Computed values

At the HSE06 band edges on the r2SCAN+rVV10 line-up level, WZ Al<sub>0.67</sub>Sc<sub>0.33</sub>N(0001) between (0001)-oriented ruthenium plates with no voltage across them (8 cation planes thick, ordered alloy with zigzag chains of the rarer cation, hcp Ru strained to fit the film, abrupt single-domain model, with 1/3 N added for each outermost cation at its top interface, polarized away from the top interface) (remark: this method missed its lab check) shows an n-type Schottky barrier with polarisation pointing away from the interface of 2.34 eV, a Schottky barrier for electrons Φ<sub>Bn</sub> (P toward the contact) of 2.04 eV, a hole injection barrier at the electrode from which the polarization points away of 1.81 eV and a hole SBH at the interface on the head side of the polarization vector of 2.12 eV.

According to r2SCAN+rVV10, a shorted capacitor of polar (Pca21) ZrO2 (001) between Ti-ended TiN(111) electrodes (8 cation planes thick, rock-salt TiN strained to fit the film, abrupt single-domain model, polarization counted from cubic fluorite, with 1/2 H added for each outermost cation at its top interface, polarized toward the top interface) (remark: the same calculation in HSE06 missed its lab check) has an n-type Schottky barrier with polarisation pointing away from the interface of 0.91 eV, a Schottky barrier for electrons Φ<sub>Bn</sub> (P toward the contact) of 0.65 eV, a hole injection barrier at the electrode from which the polarization points away of 3.51 eV and a hole SBH at the interface on the head side of the polarization vector of 3.77 eV.

At the spin-polarized r2SCAN+rVV10 on geometries relaxed without spin level, a zero-bias junction of w-Ga<sub>0.67</sub>Sc<sub>0.33</sub>N(0001) with V-terminated VN(111) on both sides (film thickness 8 cation layers, ordered zigzag chains of the minor cation, B1-VN constrained to the film's in-plane lattice, one domain) (remark: the same calculation in HSE06 missed its lab check; an interface reacted; rough, as the potential in the film isn't linear) shows an n-type Schottky barrier with polarisation pointing away from the interface of 1.17 eV, a Schottky barrier for electrons Φ<sub>Bn</sub> (P toward the contact) of 1.21 eV, a hole injection barrier at the electrode from which the polarization points away of 2.26 eV and a hole SBH at the interface on the head side of the polarization vector of 2.22 eV.

According to TASK on r2SCAN+rVV10 geometries, an orthorhombic (Pca2_1) HfO<sub>2</sub>(001) ferroelectric capacitor with Mo(110) electrodes at zero bias (8 cation planes thick, bcc Mo strained to fit the film, abrupt single-domain model, polarization counted from cubic fluorite, with 1/2 N added for each outermost cation at its top interface, polarized toward the top interface) (remark: the same calculation in HSE06 missed its lab check) has an n-type Schottky barrier with polarisation pointing away from the interface of 2.34 eV, a Schottky barrier for electrons Φ<sub>Bn</sub> (P toward the contact) of 2.31 eV, a hole injection barrier at the electrode from which the polarization points away of 3.48 eV and a hole SBH at the interface on the head side of the polarization vector of 3.52 eV.